Relaxed structures from a DFT study of these cases:
- an O vacancy with added N near the interface of orthorhombic Hf0.5Zr0.5O2(100) on amorphous Al2O3
- an O vacancy near the interface of orthorhombic Hf0.5Zr0.5O2(100) on amorphous Al2O3

They can include metastable forms and reference structures, such as a clean host or a free molecule. Learned potentials proposed many of the starting structures, and made any amorphous part.

A periodic cell (Al54Hf25NO180Zr25, charge +3), relaxed in r2SCAN:
285
Lattice="11.3069 0 0 0.0483 11.343 0 0 0 24.4208" pbc="T T T"
O 6.202 1.577 0.109
O 7.094 3.961 0.088
O 8.607 6.135 0.144
O 3.613 8.184 0.096
O 7.476 8.726 0.113
O 4.485 10.758 0.086
O 1.387 3.41 0.181
O 4.679 4.477 0.222
O 10.06 10.1 0.356
O 8.93 2.175 0.451
O 11.114 6.46 0.512
O 1.805 10.992 0.514
Zr 6.417 11.072 0.928
Zr 4.131 6.385 1.037
Zr 1.904 1.646 1.141
Zr 8.858 4.274 1.135
Zr 11.083 8.342 1.204
Hf 1.062 5.073 1.409
Hf 3.236 9.729 1.444
Hf 9.855 0.628 1.527
Hf 5.533 3.033 1.454
Hf 7.526 7.226 1.483
O 3.781 1.812 1.811
O 1.533 8.59 2.048
O 8.163 10.947 1.962
O 10.638 4.03 2.064
O 5.913 6.179 2.226
O 9.43 7.927 2.403
O 0.393 1.141 2.492
O 2.784 5.638 2.523
O 5.072 10.21 2.466
O 7.3 3.412 2.579
O 6.057 1.211 2.712
O 3.852 7.996 2.715
O 1.619 3.392 2.783
O 8.356 5.678 2.777
O 10.575 10.267 2.821
O 0.362 6.392 3.101
O 7.084 8.545 3.098
O 2.628 10.944 3.11
O 9.373 1.758 3.207
O 4.866 3.936 3.219
Zr 4.334 0.646 3.701
Zr 8.793 9.672 3.671
Zr 11.126 2.901 3.763
Zr 6.578 5.128 3.841
Zr 2.101 7.426 3.758
Hf 9.862 6.382 4.042
Hf 7.537 1.853 4.064
Hf 3.057 4.089 4.094
Hf 5.31 8.661 4.056
Hf 0.786 10.912 4.062
O 3.158 2.024 4.629
O 0.93 8.871 4.625
O 7.697 11.119 4.617
O 9.981 4.35 4.659
O 5.425 6.617 4.695
O 0.133 1.287 5.13
O 2.398 5.828 5.126
O 9.199 8.105 5.078
O 4.671 10.395 5.111
O 6.916 3.544 5.212
O 5.792 1.309 5.395
O 1.284 3.561 5.398
O 8.072 5.845 5.368
O 3.53 8.135 5.358
O 10.337 10.389 5.392
O 8.829 2.041 5.827
O 4.322 4.289 5.848
O 11.108 6.577 5.802
O 6.601 8.856 5.797
O 2.061 11.089 5.832
Zr 11.002 8.643 6.337
Zr 1.938 1.799 6.377
Zr 8.732 4.101 6.387
Zr 4.213 6.368 6.372
Zr 6.507 10.898 6.356
Hf 9.977 0.634 6.68
Hf 5.484 2.889 6.742
Hf 0.941 5.156 6.688
Hf 7.755 7.432 6.675
Hf 3.245 9.706 6.689
O 3.773 1.718 7.299
O 10.565 3.999 7.302
O 6.069 6.287 7.257
O 1.521 8.586 7.276
O 8.324 10.827 7.282
O 0.437 1.123 7.749
O 2.705 5.666 7.713
O 7.263 3.421 7.811
O 9.521 7.963 7.754
O 5.027 10.213 7.777
O 1.599 3.387 8.038
O 8.436 5.695 7.986
O 3.881 7.958 7.969
O 10.679 10.204 7.982
O 6.125 1.176 8.108
O 7.169 8.547 8.442
O 9.388 1.774 8.482
O 4.888 4.031 8.479
O 0.349 6.293 8.458
O 2.671 10.821 8.506
Zr 4.346 0.597 9.017
Zr 11.084 2.886 9.021
Zr 6.606 5.193 8.995
Zr 2.077 7.418 8.962
Zr 8.91 9.687 8.977
Hf 3.06 4.1 9.291
Hf 9.859 6.395 9.34
Hf 5.356 8.614 9.299
Hf 0.799 10.864 9.272
Hf 7.603 1.917 9.404
O 5.369 6.599 9.822
O 0.918 8.85 9.932
O 7.766 11.182 9.889
O 3.288 2.059 9.953
O 10.015 4.367 9.992
O 2.406 5.792 10.241
O 0.192 1.223 10.338
O 6.91 3.606 10.426
O 9.259 8.124 10.426
O 4.763 10.356 10.494
O 8.049 5.873 10.557
O 3.496 8.136 10.611
O 10.292 10.451 10.612
O 1.311 3.535 10.701
O 5.828 1.316 10.926
O 6.707 8.867 11.011
O 8.897 2.036 11.155
O 4.315 4.356 11.165
O 11.097 6.637 11.213
O 2.107 10.989 11.179
Zr 1.923 1.663 11.488
Zr 6.717 10.808 11.502
Zr 4.117 6.388 11.584
Zr 11.03 8.77 11.63
Zr 8.651 4.145 11.661
Hf 0.85 5.118 11.9
Hf 7.855 7.379 11.961
Hf 3.322 9.621 11.98
Hf 5.309 2.948 12.077
Hf 10.103 0.675 12.152
O 5.934 6.706 12.395
O 3.519 1.971 12.729
O 10.489 4.138 12.65
O 2.401 6.061 12.709
O 8.436 10.793 12.741
O 1.548 8.63 12.777
O 0.484 1.667 12.939
O 7.103 3.189 12.986
O 8.291 5.684 13.133
O 11.121 10.377 13.1
O 9.583 8.1 13.151
O 3.952 7.902 13.37
O 5.799 0.011 13.529
N 5.073 10.325 13.484
O 7.202 8.489 13.684
O 1.438 3.933 13.848
O 9.529 1.953 13.892
Al 11.049 3.008 13.945
O 3.021 10.468 13.915
Al 5.665 7.598 14.006
O 4.446 3.824 14.076
Al 2.179 7.225 14.051
Al 8.688 9.527 14.064
Al 2.934 2.903 14.15
Al 1.229 9.954 14.178
Al 8.013 2.655 14.367
O 0.351 6.425 14.466
Al 7.742 5.623 14.813
Al 10.186 7.36 14.754
O 5.986 5.997 14.855
Al 4.478 5.126 15.232
Al 4.159 9.852 15.248
Al 6.467 0.142 15.313
O 2.818 5.873 15.281
O 1.717 8.483 15.27
O 7.028 1.732 15.435
O 8.201 4.043 15.434
Al 1.038 5.007 15.389
O 10.123 9.054 15.376
O 7.869 10.423 15.386
O 2.333 2.145 15.518
O 10.895 3.873 15.582
O 5.28 8.445 15.561
O 0.838 11.009 15.613
O 8.895 6.628 15.715
O 4.994 11.282 16
Al 1.637 0.984 16.531
Al 11.075 9.986 16.572
Al 9.483 3.905 16.704
O 3.194 9.902 16.703
O 4.415 4.832 16.971
Al 2.2 8.563 17.014
Al 6.108 8.096 17.121
Al 8.299 10.2 17.093
Al 7.392 1.987 17.167
O 1.219 5.258 17.213
O 9.127 2.256 17.307
O 7.859 8.557 17.422
O 6.647 6.397 17.451
O 9.871 10.854 17.467
Al 2.954 5.631 17.585
Al 4.268 10.997 17.648
O 7.271 0.254 17.669
Al 8.568 6.833 17.725
O 0.435 1.405 17.767
O 6.453 3.201 17.796
O 3.164 7.351 17.79
O 0.716 9.142 17.8
O 2.774 0.71 17.87
Al 5.926 4.811 17.927
O 9.059 5.042 17.974
O 5.363 9.419 17.994
O 10.34 7.148 18.253
Al 10.105 1.12 18.35
Al 0.233 5.863 18.59
O 5.06 0.341 19.051
Al 1.62 1.127 19.189
Al 11.341 8.338 19.306
Al 6.873 0.142 19.428
O 3.134 5.352 19.366
O 1.243 7.023 19.459
O 5.857 4.892 19.683
O 8.003 6.77 19.71
Al 5.048 9.197 19.689
O 8.858 0.231 19.846
O 10.232 2.179 19.817
O 1.695 2.877 19.756
O 10.886 4.779 19.806
Al 3.079 7.25 19.812
O 5.028 7.457 19.88
O 3.257 9.213 19.865
O 0.509 11.197 19.941
Al 9.075 5.139 19.989
O 9.81 8.909 20.125
O 6.86 1.638 20.348
O 8.12 3.727 20.319
Al 3.076 3.882 20.295
Al 6.328 6.411 20.349
O 4.465 2.833 20.384
Al 0.119 3.252 20.449
O 6.474 10.053 20.355
O 2.733 0.559 20.516
Al 4.407 1.09 20.489
Al 6.287 3.366 20.542
Al 8.63 2.02 20.631
Al 10.254 10.592 20.643
Al 2.054 10.25 20.745
O 0.812 8.956 20.956
Al 8.908 7.702 21.156
O 9.319 6 21.587
O 3.032 7.188 21.798
O 4.992 0.302 21.976
O 2.532 4.312 21.966
O 7.733 8.7 22.041
O 0.242 2.786 22.145
O 6.417 6.234 22.084
Al 6.323 10.324 22.107
O 6.266 3.49 22.329
O 8.765 2.057 22.391
O 0.464 6.368 22.434
Al 0.272 8.124 22.403
O 2.766 10.114 22.419
O 10.277 10.597 22.389
O 5.285 8.903 22.505
Al 2.122 5.919 22.649
Al 3.584 8.573 22.796
Al 1.813 3 22.943
O 9.867 8.011 22.898
Al 3.632 0.145 23.123
Al 6.568 7.781 23.098
Al 10.059 6.013 23.3
O 2.742 1.614 23.407
Al 10.2 2.481 23.407
Al 6.052 4.964 23.417
Al 8.836 9.599 23.395
O 7.443 10.898 23.366
Al 7.35 2.464 23.454
O 10.03 4.233 23.779
O 0.809 8.958 23.82
Al 0.238 10.699 23.803
O 11.138 1.114 24.237
O 5.91 6.689 24.331
O 2.4 5.847 24.377

A periodic cell (Al54Hf25NO180Zr25, charge +3), relaxed in r2SCAN:
285
Lattice="11.3069 0 0 0.0483 11.343 0 0 0 24.4208" pbc="T T T"
O 6.2 1.576 0.105
O 7.093 3.959 0.089
O 8.606 6.129 0.141
O 3.616 8.185 0.096
O 7.484 8.715 0.102
O 4.482 10.763 0.08
O 1.386 3.405 0.179
O 4.678 4.474 0.216
O 8.925 2.173 0.448
O 10.062 10.095 0.361
O 11.113 6.452 0.512
O 1.794 10.988 0.521
Zr 6.413 11.073 0.92
Zr 4.13 6.384 1.032
Zr 1.9 1.64 1.138
Zr 8.857 4.273 1.133
Zr 11.08 8.334 1.203
Hf 5.53 3.034 1.449
Hf 1.063 5.069 1.407
Hf 3.231 9.731 1.437
Hf 9.852 0.627 1.525
Hf 7.524 7.224 1.476
O 3.777 1.814 1.81
O 8.157 10.947 1.958
O 10.635 4.032 2.064
O 1.527 8.597 2.051
O 5.909 6.181 2.22
O 9.424 7.928 2.401
O 0.387 1.144 2.491
O 2.781 5.641 2.523
O 5.064 10.216 2.462
O 7.295 3.416 2.576
O 6.054 1.214 2.708
O 3.844 7.999 2.712
O 1.615 3.394 2.784
O 8.353 5.68 2.777
O 10.564 10.275 2.83
O 0.357 6.399 3.099
O 7.074 8.55 3.085
O 2.622 10.95 3.108
O 9.368 1.765 3.202
O 4.861 3.939 3.215
Zr 4.326 0.654 3.694
Zr 8.78 9.675 3.664
Zr 11.119 2.904 3.762
Zr 6.571 5.133 3.836
Zr 2.093 7.436 3.755
Hf 9.858 6.387 4.04
Hf 5.301 8.671 4.046
Hf 7.533 1.861 4.058
Hf 3.052 4.096 4.09
Hf 0.78 10.917 4.063
O 3.153 2.032 4.629
O 0.924 8.878 4.631
O 7.695 11.129 4.612
O 9.979 4.357 4.66
O 5.419 6.626 4.689
O 0.127 1.294 5.128
O 2.392 5.836 5.123
O 9.193 8.112 5.073
O 4.662 10.403 5.107
O 6.908 3.55 5.205
O 5.785 1.317 5.388
O 1.278 3.571 5.4
O 8.065 5.848 5.367
O 3.521 8.146 5.358
O 10.335 10.397 5.404
O 8.827 2.054 5.821
O 4.315 4.301 5.845
O 11.105 6.59 5.804
O 6.599 8.869 5.773
O 2.055 11.1 5.832
Zr 10.991 8.655 6.343
Zr 6.499 10.907 6.345
Zr 1.931 1.807 6.377
Zr 8.721 4.106 6.383
Zr 4.204 6.381 6.362
Hf 9.969 0.645 6.683
Hf 5.473 2.895 6.731
Hf 0.94 5.169 6.683
Hf 7.748 7.446 6.66
Hf 3.239 9.721 6.687
O 3.765 1.73 7.301
O 10.556 4.032 7.307
O 6.056 6.301 7.251
O 1.509 8.618 7.291
O 8.31 10.85 7.279
O 0.429 1.133 7.745
O 2.7 5.682 7.711
O 9.507 7.971 7.743
O 7.241 3.439 7.799
O 5.021 10.229 7.775
O 1.59 3.403 8.039
O 8.421 5.705 7.994
O 3.879 7.972 7.967
O 10.644 10.218 8.007
O 6.12 1.189 8.098
O 7.149 8.571 8.392
O 9.377 1.814 8.472
O 4.876 4.048 8.477
O 0.353 6.315 8.466
O 2.67 10.83 8.514
Zr 4.353 0.606 9.022
Zr 11.068 2.914 9.014
Zr 6.579 5.215 8.981
Zr 2.089 7.434 8.96
Zr 8.853 9.715 8.988
Hf 3.051 4.107 9.293
Hf 9.857 6.425 9.313
Hf 5.346 8.645 9.3
Hf 0.791 10.859 9.268
Hf 7.582 1.939 9.4
O 5.363 6.626 9.842
O 0.898 8.834 9.942
O 7.81 11.237 9.911
O 3.293 2.072 9.953
O 10.028 4.42 10.009
O 2.414 5.808 10.236
O 0.19 1.242 10.31
O 6.928 3.652 10.415
O 9.278 8.15 10.41
O 4.759 10.377 10.503
O 8.039 5.943 10.559
O 3.48 8.166 10.634
O 1.306 3.544 10.7
O 10.355 10.46 10.651
O 5.855 1.346 10.907
O 6.79 8.9 10.887
O 8.925 2.127 11.127
O 4.328 4.372 11.179
O 2.082 10.978 11.194
O 11.046 6.659 11.261
Zr 1.927 1.654 11.477
Zr 4.069 6.404 11.585
Zr 11.035 8.749 11.619
Zr 6.715 10.81 11.562
Zr 8.632 4.203 11.661
Hf 0.798 5.101 11.903
Hf 7.815 7.424 11.895
Hf 10.094 0.764 12.045
Hf 3.351 9.661 12.047
Hf 5.301 2.942 12.089
O 5.932 6.806 12.413
O 3.499 1.989 12.716
O 10.447 4.145 12.677
O 2.335 6.062 12.692
O 8.525 10.907 12.666
O 1.466 8.653 12.807
O 0.482 1.665 12.915
O 7.109 3.226 12.977
O 8.259 5.764 13.134
O 9.35 8.222 13.242
O 10.958 10.37 13.284
O 3.848 7.848 13.367
N 5.36 10.007 13.377
O 5.885 0.017 13.453
O 6.501 9.097 13.474
O 1.408 3.935 13.835
O 9.538 1.946 13.878
O 2.94 10.464 13.914
Al 11.042 2.996 13.952
Al 5.509 7.583 14.019
Al 9.309 9.926 14.031
Al 2.913 2.911 14.139
O 4.435 3.82 14.072
Al 2.116 7.214 14.058
Al 8.02 2.646 14.346
Al 1.241 9.941 14.253
O 0.283 6.434 14.468
Al 7.708 5.608 14.811
O 5.951 5.997 14.83
Al 10.112 7.38 14.776
Al 6.588 0.051 15.103
Al 4.188 9.911 15.146
Al 4.444 5.109 15.239
O 2.784 5.848 15.261
O 1.733 8.451 15.31
O 8.104 10.437 15.293
O 7.077 1.664 15.389
O 8.201 4.037 15.412
Al 1.01 5.012 15.393
O 10.293 9.032 15.442
O 2.318 2.165 15.513
O 10.885 3.863 15.588
O 5.217 8.398 15.576
O 8.824 6.648 15.716
O 0.851 11.014 15.668
O 5.164 11.2 15.95
Al 1.673 0.988 16.54
O 3.242 9.945 16.636
Al 9.465 3.883 16.704
Al 11.176 9.966 16.677
O 4.404 4.818 16.972
Al 2.294 8.58 17.014
Al 8.359 10.179 17.043
Al 7.388 1.917 17.123
Al 6.087 8.083 17.116
O 1.22 5.248 17.216
O 9.131 2.226 17.289
O 6.639 6.383 17.443
O 7.846 8.558 17.388
O 9.922 10.809 17.522
Al 2.95 5.617 17.61
Al 4.352 10.998 17.588
O 7.341 0.204 17.67
O 6.484 3.186 17.711
Al 8.56 6.836 17.723
O 0.47 1.388 17.786
O 3.195 7.333 17.806
O 2.834 0.717 17.855
Al 5.934 4.782 17.906
O 0.833 9.14 17.876
O 9.072 5.044 17.962
O 5.349 9.395 18.002
O 10.354 7.163 18.234
Al 10.125 1.114 18.34
Al 0.223 5.855 18.58
O 5.119 0.355 19.004
Al 1.668 1.109 19.188
Al 0.074 8.316 19.328
Al 6.92 0.114 19.417
O 3.155 5.332 19.381
O 1.252 6.979 19.477
O 5.886 4.863 19.662
O 8.015 6.764 19.697
Al 5.054 9.172 19.694
O 10.238 2.166 19.806
O 1.714 2.857 19.768
O 10.888 4.762 19.796
Al 3.091 7.229 19.827
O 8.871 0.212 19.881
O 5.041 7.432 19.888
O 3.27 9.182 19.887
Al 9.084 5.126 19.986
O 0.546 11.193 19.971
O 9.84 8.894 20.132
O 6.873 1.624 20.335
O 8.135 3.712 20.321
Al 3.093 3.863 20.306
Al 6.342 6.386 20.335
O 4.486 2.82 20.382
Al 0.129 3.235 20.438
O 6.474 10.042 20.35
O 2.787 0.532 20.497
Al 4.46 1.073 20.455
Al 6.304 3.35 20.547
Al 8.641 2.001 20.63
Al 10.278 10.582 20.648
Al 2.073 10.238 20.747
O 0.837 8.936 20.967
Al 8.92 7.696 21.149
O 9.326 5.995 21.58
O 3.046 7.172 21.808
O 5.017 0.297 21.966
O 2.543 4.3 21.973
O 7.744 8.696 22.034
O 0.243 2.781 22.14
O 6.433 6.22 22.074
Al 6.338 10.314 22.1
O 6.276 3.482 22.33
O 8.77 2.048 22.391
O 0.469 6.358 22.439
Al 0.278 8.116 22.412
O 2.776 10.111 22.424
O 10.291 10.581 22.394
O 5.296 8.897 22.504
Al 2.127 5.907 22.65
Al 3.594 8.569 22.794
Al 1.813 2.991 22.941
O 9.873 7.999 22.906
Al 3.649 0.149 23.101
Al 6.577 7.77 23.087
Al 10.062 6.008 23.296
O 2.741 1.603 23.404
Al 10.203 2.477 23.403
Al 6.055 4.959 23.413
Al 8.843 9.591 23.395
O 7.45 10.891 23.368
Al 7.359 2.458 23.457
O 10.029 4.228 23.778
O 0.814 8.951 23.828
Al 0.242 10.693 23.808
O 11.136 1.111 24.237
O 5.909 6.683 24.319
O 2.399 5.843 24.38

A periodic cell (Al54Hf25NO180Zr25, charge +3), relaxed in r2SCAN:
285
Lattice="11.3069 0 0 0.0483 11.343 0 0 0 24.4208" pbc="T T T"
O 6.197 1.577 0.1
O 7.092 3.957 0.093
O 8.606 6.128 0.143
O 3.616 8.181 0.098
O 7.496 8.706 0.102
O 4.486 10.752 0.088
O 1.386 3.404 0.174
O 4.677 4.473 0.207
O 8.92 2.172 0.446
O 10.063 10.097 0.364
O 11.113 6.455 0.511
O 1.802 10.993 0.515
Zr 6.406 11.081 0.932
Zr 4.126 6.38 1.031
Zr 1.89 1.642 1.141
Zr 8.849 4.274 1.136
Zr 11.071 8.334 1.211
Hf 5.523 3.034 1.444
Hf 1.057 5.068 1.403
Hf 3.226 9.727 1.442
Hf 9.844 0.625 1.527
Hf 7.518 7.223 1.48
O 3.769 1.811 1.804
O 8.151 10.943 1.961
O 10.629 4.03 2.06
O 1.517 8.603 2.055
O 5.897 6.182 2.218
O 9.412 7.928 2.406
O 0.377 1.142 2.493
O 2.768 5.644 2.521
O 5.054 10.216 2.47
O 7.282 3.417 2.577
O 6.044 1.21 2.697
O 3.832 7.999 2.714
O 1.604 3.393 2.777
O 8.339 5.678 2.774
O 10.551 10.273 2.831
O 0.341 6.403 3.095
O 7.06 8.546 3.091
O 2.608 10.949 3.107
O 9.353 1.764 3.199
O 4.844 3.937 3.209
Zr 4.311 0.657 3.692
Zr 8.766 9.678 3.671
Zr 11.105 2.906 3.759
Zr 6.553 5.136 3.835
Zr 2.078 7.436 3.756
Hf 9.84 6.391 4.039
Hf 7.516 1.861 4.055
Hf 3.036 4.097 4.087
Hf 5.286 8.671 4.052
Hf 0.766 10.915 4.063
O 3.126 2.031 4.62
O 0.902 8.874 4.632
O 7.668 11.127 4.612
O 9.953 4.356 4.651
O 5.393 6.623 4.687
O 0.101 1.293 5.125
O 2.365 5.836 5.123
O 9.167 8.112 5.078
O 4.638 10.405 5.109
O 6.886 3.552 5.202
O 5.756 1.323 5.368
O 1.252 3.571 5.388
O 8.039 5.854 5.359
O 3.5 8.145 5.358
O 10.309 10.394 5.399
O 8.797 2.05 5.817
O 4.289 4.303 5.839
O 11.074 6.587 5.801
O 6.569 8.867 5.788
O 2.028 11.099 5.829
Zr 10.963 8.653 6.344
Zr 6.462 10.916 6.344
Zr 1.9 1.809 6.369
Zr 8.696 4.111 6.375
Zr 4.178 6.38 6.364
Hf 9.94 0.643 6.677
Hf 5.451 2.898 6.723
Hf 0.909 5.164 6.68
Hf 7.72 7.443 6.665
Hf 3.207 9.716 6.69
O 6.03 6.3 7.249
O 3.736 1.734 7.281
O 10.527 4.014 7.289
O 1.476 8.607 7.288
O 8.282 10.837 7.273
O 0.398 1.136 7.742
O 2.669 5.678 7.71
O 7.22 3.438 7.796
O 9.476 7.978 7.757
O 4.986 10.225 7.772
O 1.555 3.405 8.025
O 8.398 5.705 7.971
O 3.834 7.969 7.968
O 10.623 10.219 8.002
O 6.091 1.185 8.055
O 7.122 8.556 8.427
O 9.342 1.789 8.467
O 4.847 4.03 8.472
O 0.308 6.31 8.452
O 2.625 10.839 8.502
Zr 4.31 0.624 8.998
Zr 11.035 2.908 9.008
Zr 6.562 5.205 8.984
Zr 2.04 7.422 8.959
Zr 8.828 9.724 8.98
Hf 3.019 4.103 9.283
Hf 9.808 6.419 9.32
Hf 5.312 8.625 9.293
Hf 0.757 10.884 9.267
Hf 7.545 1.925 9.382
O 5.31 6.605 9.811
O 3.204 2.06 9.919
O 7.69 11.202 9.884
O 9.98 4.401 9.977
O 0.895 8.864 9.956
O 2.366 5.795 10.239
O 0.125 1.249 10.32
O 6.873 3.624 10.41
O 9.21 8.154 10.434
O 8.003 5.896 10.534
O 4.654 10.366 10.469
O 3.434 8.14 10.628
O 10.271 10.466 10.633
O 1.256 3.556 10.689
O 5.744 1.346 10.819
O 6.642 8.88 10.973
O 8.857 2.087 11.115
O 4.276 4.359 11.169
O 11.057 6.673 11.202
O 2.016 11.012 11.202
Zr 1.859 1.69 11.479
Zr 6.56 10.823 11.505
Zr 8.609 4.176 11.64
Zr 4.083 6.394 11.582
Zr 10.971 8.772 11.602
Hf 0.816 5.145 11.885
Hf 7.813 7.402 11.956
Hf 3.248 9.638 11.973
Hf 10.015 0.737 12.1
Hf 5.274 2.936 12.062
O 5.906 6.73 12.378
O 10.464 4.165 12.633
O 8.3 10.93 12.619
O 3.455 2.013 12.686
O 2.337 6.137 12.688
O 0.423 1.634 12.933
O 1.421 8.818 12.893
O 7.069 3.21 12.959
O 8.268 5.701 13.115
O 9.587 8.072 13.194
O 10.671 10.337 13.265
O 5.67 0.163 13.413
O 3.914 7.898 13.373
N 4.888 10.308 13.446
O 7.217 8.56 13.608
O 9.487 2 13.844
O 1.425 3.935 13.803
Al 8.777 9.669 13.828
Al 11.022 3.018 13.916
O 3.477 10.629 13.859
Al 5.677 7.647 13.969
Al 2.926 2.927 14.124
O 4.46 3.811 14.058
Al 2.249 7.198 14.119
Al 7.977 2.685 14.343
Al 0.723 9.694 14.373
O 0.402 6.421 14.498
Al 7.753 5.649 14.807
O 6.005 6.017 14.823
Al 10.226 7.33 14.773
Al 6.524 0.089 15.023
Al 4.531 5.107 15.221
O 2.859 5.816 15.267
O 1.912 8.477 15.315
Al 4.262 9.809 15.323
O 8.032 10.442 15.281
O 7.063 1.672 15.384
O 8.195 4.059 15.422
Al 1.063 4.975 15.39
O 10.613 8.95 15.429
O 2.324 2.185 15.502
O 10.901 3.865 15.566
O 5.331 8.399 15.571
O 0.909 10.973 15.638
O 8.922 6.642 15.714
O 5.198 11.189 16.006
Al 1.707 0.981 16.515
Al 9.482 3.886 16.687
O 3.277 9.945 16.747
Al 11.214 10.01 16.76
O 4.478 4.815 16.96
Al 8.319 10.21 17.024
Al 7.406 1.912 17.114
Al 6.174 8.072 17.124
Al 2.321 8.571 17.065
O 1.273 5.223 17.212
O 9.153 2.224 17.265
O 6.714 6.375 17.44
O 7.926 8.555 17.364
O 9.895 10.811 17.493
Al 3.012 5.597 17.59
Al 4.387 11.04 17.634
O 7.354 0.226 17.703
O 6.52 3.171 17.745
Al 8.629 6.829 17.72
O 2.871 0.769 17.842
O 0.478 1.304 17.765
O 3.242 7.315 17.805
Al 5.995 4.779 17.906
O 0.872 9.156 17.926
O 9.12 5.037 17.964
O 5.431 9.386 18.008
O 10.41 7.152 18.247
Al 10.12 1.112 18.334
Al 0.28 5.839 18.58
O 5.144 0.352 19.047
Al 1.686 1.097 19.181
Al 6.951 0.121 19.445
O 3.195 5.314 19.367
Al 0.109 8.296 19.359
O 1.303 6.97 19.476
O 5.922 4.865 19.661
O 8.055 6.765 19.698
Al 5.095 9.165 19.695
O 10.262 2.174 19.785
O 1.73 2.844 19.752
O 10.929 4.765 19.805
Al 3.139 7.21 19.828
O 8.907 0.216 19.878
O 5.079 7.425 19.891
O 3.307 9.174 19.884
Al 9.123 5.128 19.989
O 0.571 11.182 19.98
O 9.871 8.888 20.141
O 8.167 3.717 20.323
Al 3.111 3.852 20.299
Al 6.383 6.382 20.341
O 6.906 1.625 20.36
O 4.509 2.819 20.389
Al 0.153 3.23 20.438
O 6.503 10.045 20.37
O 2.806 0.521 20.489
Al 4.474 1.076 20.486
Al 6.332 3.351 20.547
Al 8.672 2.01 20.635
Al 2.101 10.225 20.749
Al 10.302 10.578 20.654
O 0.869 8.919 20.98
Al 8.945 7.694 21.16
O 9.351 5.993 21.585
O 3.08 7.157 21.808
O 5.025 0.297 21.988
O 2.547 4.294 21.96
O 7.764 8.69 22.038
O 0.253 2.775 22.138
O 6.462 6.216 22.078
Al 6.346 10.317 22.117
O 6.297 3.483 22.329
O 8.789 2.047 22.393
O 0.486 6.361 22.441
Al 0.294 8.116 22.429
O 2.795 10.101 22.424
O 10.308 10.578 22.398
O 5.314 8.892 22.509
Al 2.141 5.902 22.644
Al 3.614 8.559 22.795
Al 1.822 2.989 22.94
O 9.888 7.997 22.915
Al 3.651 0.142 23.117
Al 6.596 7.764 23.09
Al 10.073 6.007 23.305
O 2.746 1.602 23.399
Al 10.214 2.481 23.409
Al 6.063 4.958 23.413
Al 8.849 9.587 23.402
O 7.461 10.89 23.379
Al 7.372 2.454 23.462
O 10.037 4.228 23.783
O 0.821 8.955 23.843
Al 0.247 10.694 23.816
O 11.138 1.113 24.245
O 5.907 6.681 24.316
O 2.4 5.836 24.376
